DFT results

tetragonal GaPSe$_4$ (space group P-42c), substitutional tellurium on the selenium site, 1/32 substitution; TM (remark: doubtful: it includes the strain energy of another functional's geometry); substitution energy: 0.44 eV
tetragonal Co$_2$CuTe$_4$ (space group I4$_1$/amd); DFT-PBEsol; density of states within about 0.4 eV of the Fermi level: 0.425 states/eV per atom
rock-salt uranium nitride; HISS; density of states within about 0.4 eV of the Fermi level: 0.870 states/eV per atom; spin polarisation near the Fermi level: 80.40 %; largest spin moment on one atom: 2.304 μB; vs measured: ordered moment 0.75 μB (for U)
orthorhombic BiAu$_3$Sr$_2$ (space group Fmmm), neutral gold self-interstitial, 36-atom simulation cell; DFT-HSE06; density of states within about 0.4 eV of the Fermi level: 0.242 states/eV per atom